Simulation summary

a Si dangling bond (backed by two Si and one O) near the interface of HfO2 on Si(001), 0.6 Å into the Si from interface 2, the lower (001) face of Si against HfO2, total charge 0, reaction: among the atoms of Si-F + H2O, a step that breaks Si-F, Hf-O, O-Hf, Hf-O and O-H and forms Si-O, O-Hf, O-H, Hf-F and Hf-O by HSE (remark: one path at one site in one model; an end point may not be fully relaxed; the path dips below its end; the products have a lower arrangement; not checked against measurements) => reaction energy (final less initial state) 1.34 eV
O-vacancy defect near the interface between Al2SiO5 and GaN(0001), 2.5 Å into a-Al2SiO5 from interface 2, N-face GaN(000-1)/a-Al2SiO5, site bonded to 1 Al and 1 Si by HSE (remark: one site in one model; a metastable level; a nearby site is lower; a lower state of another sort isn't counted; not converged with the cell's size; a lower structure may be missing; this method missed its lab check) => transition level above valence band of GaN (+2/+1) 2.39 eV, transition level below conduction band of GaN (+2/+1) 0.82 eV, transition level above valence band of amorphous Al2SiO5 (+2/+1) 3.30 eV, transition level below conduction band of amorphous Al2SiO5 (+2/+1) 2.41 eV
Ge, nitrogen on a lattice site paired with boron on a lattice site (NGe–BGe), at the measured lattice, charge 0, C3v symmetry, local vibrational mode: the 3rd highest of 3 by r²SCAN => share of the mode's kinetic energy (on the defect's B) 0.88, share of the mode's kinetic energy (on a Ge 2.08 Å from the defect's B, the highest in share of 3 such) 0.02, share of the mode's kinetic energy (on a Ge 2.08 Å from the defect's B, the 2nd highest in share of 3 such) 0.02, share of the mode's kinetic energy (on a Ge 2.08 Å from the defect's B, the 3rd highest in share of 3 such) 0.02, angle of the motion from a ⟨111⟩ direction (for the defect's B) 0 degrees
initially clean hexagonal La2O3(0001) slab in which 1.7 O nm⁻² have each been replaced by 2 F, removal of one surface atom as LaF3(g), simulation cell with a 1.20 nm² cross-section parallel to the surface by r²SCAN+rVV10 (remark: not checked against measurements; an upper bound) => removal energy (at the easiest site found, with any ligands taken from the surface) 6.59 eV
cyclo[C(CH2CH3)CH2CH2CH2CH]* → cyclo[C(CH2CH3)CH2CH2CHCH]* + H* on the Al-terminated (10-11) surface of Ni2Al3 by harmonic transition-state theory on optB88-vdW//rev-vdW-DF2 (remark: the same calculation in rev-vdW-DF2 missed its lab check on barriers) => log10 of the forward rate constant in s⁻¹ (200 °C) 4.0, log10 of the forward rate constant in s⁻¹ (300 °C) 5.6, log10 of the forward rate constant in s⁻¹ (400 °C) 6.7, log10 of the backward rate constant in s⁻¹ (300 °C, per site at unit coverages) 3.6, log10 of the reaction probability per collision from the gas (300 °C) 0.0
3C-SiC (F-43m) with Be on 1.56% of the Si sites (7.6×10²⁰ cm⁻³), periodic array of neutral dopants, at the undoped r2SCAN lattice, site symmetry 3m, no spin-orbit coupling by r²SCAN (remark: not checked against measurements; another form is close in energy, and other methods may prefer it) => Fermi level below the valence band edge (undoped host with as many holes in rigid bands) 0.096 eV, density of states at the Fermi level (undoped host with as many holes in rigid bands) 1.1e+22 per eV per cm³
β-Si3N4, titanium incorporated on the silicon sublattice paired with phosphorus incorporated on the silicon sublattice (TiSi–PSi), charge 0, spin 1/2, about C1 symmetry, nucleus: Si with 4 N at 1.68 to 1.76 Å, 2.99 Å from the atom with the most spin by DD-PBE0 on HSE06 geometries => net spin on the atom (in its Voronoi cell) 0.013 electrons
a-In–Ga–Zn–O with cation ratio In:Ga:Zn = 3:1:2, mean spectrum of 8 random O atoms, sample 7, generated by quenching, no defect introduced, smeared by 1 eV, energy axis anchored to the peak position measured for ZnO by r²SCAN with a full core hole (remark: not checked against measurements; a learned potential made the glass) => peak cross-section of the O K-edge absorption (1st of 2 peaks) 0.93 Mb, peak cross-section of the O K-edge absorption (2nd of 2 peaks) 0.78 Mb
pristine NiSi(010) in the Pnma setting with b as the smallest lattice parameter, Cl atom (bonded to Si) of intact adsorbed SiMe2Cl2, 0.89 nm⁻² coverage by RPBE ΔSCF on r²SCAN+rVV10 geometries (remark: not checked against measurements; the thin slab distorts; the surface is metastable, as it has a lower form; at best metastable, as a reacted form is lower) => core-level Cl 2p3/2 binding-energy shift (relative to Cl bonded to Si in gaseous SiMe2Cl2, after adding the adsorbate-free surface's work function) -0.82 eV
wurtzite GaN (P63mc), Fe on Ga's site next to P on N's site, charge 0, spin 5/2, about C3v symmetry, nucleus: Ga with 4 N at 1.93 to 1.96 Å, 2.94 Å from the atom with the most spin, mean of 3 alike by HSE (remark: the isotropic part lacks core polarization) => isotropic ⁶⁹Ga hyperfine coupling a 6.57 MHz, axial ⁶⁹Ga hyperfine coupling b (A∥ = a + 2b) 0.88 MHz
In_Zn-doped MgZnO2 (Pmc2_1, 3.12% of Zn sites, 6.6×10^20 cm^-3), ordered alloy phase, periodic dopants in the neutral charge state, undoped r2SCAN lattice vectors, spin-orbit effects omitted by TASK on r²SCAN geometries (remark: the same calculation in HSE06 missed its lab check) => Fermi level above the valence band edge 4.185 eV, rise of the absorption edge 0.412 eV, optical effective mass of the electrons 0.492 m_e, unscreened plasma energy 1.36 eV
TiSi2 (P6222), C40 structure, in tension along [0001], other stresses relaxed by r²SCAN => lowest phonon frequency (over a small supercell's wavevectors without the translations, negative if imaginary, at 10% tensile strain) 2.46 THz
TiO2 bulk (I41/amd), etch reaction TiO2(s) + 4 Htfac(g) → Ti(tfac)4(g) + 2 H2O(g) (tfac = trifluoroacetylacetonate) by rev-vdW-DF2//r²SCAN+rVV10 (remark: only r2SCAN+rVV10 has a lab check's verdict) => overall reaction energy per atom removed 0.48 eV
Mn cluster with 3 atoms on H-covered Si(111), at one H per top Si atom, lowest energy found, reactions with the surface allowed by GGA-PBEsol (remark: the same calculation in r2SCAN+rVV10 missed its lab check; it reacts with the surface, and a lower structure may well be missing; its magnetic state differs between methods) => binding energy per atom against free atoms (positive if bound) 2.78 eV
α-quartz SiO2 (P3221), C on Si's site next to interstitial Li, in its lowest form at each charge by HSE (remark: the supercell may bias an open shell's anisotropy; not checked against measurements) => transition level above the valence band top at a hydrostatic volume change of -1.5% (0/-1) 5.762 eV, transition level above the valence band top at a hydrostatic volume change of +1.5% (0/-1) 5.642 eV, transition level above the valence band top at -2% biaxial strain in the (001) plane (0/-1) 5.976 eV, transition level above the valence band top at +2% biaxial strain in the (001) plane (0/-1) 5.464 eV, transition level above the valence band top at -1% strain under uniaxial stress along [100] in the most favourable orientation (0/-1) 5.753 eV, transition level above the valence band top at +1% strain under uniaxial stress along [100] in the most favourable orientation (0/-1) 5.643 eV
hafnon (HfSiO4), fluorine incorporated on the oxygen sublattice paired with aluminum incorporated on the silicon sublattice (FO–AlSi), charge +1, spin 1/2, about C1 symmetry, nucleus: O with 1 Si at 1.63 Å and 2 Hf at 2.13 to 2.27 Å, 2.77 Å from the atom with the most spin by DD-PBE0 on HSE06 geometries => isotropic ¹⁷O hyperfine coupling a -3.83 MHz, axial ¹⁷O hyperfine coupling b (A∥ = a + 2b) -4.37 MHz, quadrupole coupling eQVzz/h of ¹⁷O -2.62 MHz, net spin on the atom (in its Voronoi cell) 0.022 electrons
Co (P63/mmc), free-standing 1.19 nm diameter [10-10] nanowire, 46 atoms/cell by RPBE on rescaled PBEsol geometries (remark: this method missed its lab check on elements' work functions) => work function 4.23 eV
Nb5B6 (Cmmm), with the a axis shorter than b by LAK (remark: not checked against measurements) => ballistic conductance per area (across the (001) plane) 0.568 ×10¹⁵ S/m², ballistic conductance per area (across the (100) plane) 0.623 ×10¹⁵ S/m², ballistic conductance per area (across the (010) plane) 0.577 ×10¹⁵ S/m², ballistic conductance per area (across the (110) plane) 0.624 ×10¹⁵ S/m², ballistic conductance per area (across the (101) plane) 0.584 ×10¹⁵ S/m², ballistic conductance per area (across the (011) plane) 0.567 ×10¹⁵ S/m²
six-coordinate site of α-AlF3(01-12), ligand transfer F* + Al(C2H5)3 → C2H5* + AlF(C2H5)2, which hands C2H5 to a top Al atom (originally bonded to 6 F), simulation cell with a 1.92 nm² cross-section parallel to the surface by RPBE//r²SCAN+rVV10 (remark: r2SCAN+rVV10 missed its lab check on barriers; a higher saddle may lie on the way; a lower path may exist; a more strongly bound state lies off this path; the product has a lower form) => overall barrier (largest rise from any state to a later one, desorption included) 1.29 eV
(001)-oriented polar orthorhombic Hf0.5Zr0.5O2 (space group Pca2_1) between short-circuited nitrogen-terminated TiN(111) electrodes, 8 cation planes thick, ordered alloy, rock-salt TiN strained to fit the film, abrupt single-domain model, polarization counted from cubic fluorite, with 1/2 H added for each outermost cation at its top interface by RPBE on r²SCAN+rVV10 geometries (remark: not checked against measurements; an electrode reconstructed; such voltages were far off in lab checks, mostly with the wrong sign) => built-in voltage (top electron barrier minus bottom, at zero displacement field) -0.33 V
Sb2Te3, recoiling Te atom, tetradymite structure, bonded to 3 Sb, 140-atom cell at 0 K, at r2SCAN+rVV10's lattice, kicked along [0.93 -1 0.07 -0.01], 36° from pointing at a bonded neighbour, on a line that passes 1.8 Å from the Sb atom 2.4 Å ahead by r²SCAN molecular dynamics => greatest kinetic energy of any other atom (after a recoil of 6.91 eV) 1.5 eV, greatest kinetic energy of any other atom (after a recoil of 7.57 eV) 1.7 eV, greatest kinetic energy of any other atom (after a recoil of 8.29 eV) 1.8 eV
indium zinc oxide (amorphous, 5 In per 1 Zn), O atom (bonded to 3 In; 3.51 Å from the defect) at interstitial H (charge +1; as a hydroxyl; nearest metals Zn at 2.3 Å, Zn at 2.3 Å, In at 2.5 Å, In at 2.6 Å and In at 2.7 Å) by r²SCAN (remark: such values missed their lab check; a learned potential made the glass; the sign means little, as η is near 1) => quadrupole coupling C_Q of ¹⁷O 4.39 MHz, field-gradient asymmetry η 0.97
Bi on Mo's site in free-standing monolayer 2H-MoSe2 by HSE (remark: such values missed their lab check) => transition level above valence band (+1/0) 0.25 eV, transition level below conduction band (+1/0) 1.72 eV, transition level relative to the vacuum level (+1/0) -5.47 eV, transition level above valence band (0/-1) 1.05 eV, transition level below conduction band (0/-1) 0.93 eV, transition level relative to the vacuum level (0/-1) -4.68 eV
InP (F-43m), interstitial Cu at the P core of the Lomer edge dislocation, Burgers vector 1/2⟨110⟩, line along ⟨110⟩, glide plane (001), core structure: 5/7 ring, one defect per 16.7 Å of line by HSE06 on r²SCAN geometries (remark: not checked against measurements; the crystal between the cell's cores is strongly sheared) => most stable charge state (at the core, Fermi level at mid-gap) 1 e, most stable charge state (in the bulk, Fermi level at mid-gap) 1 e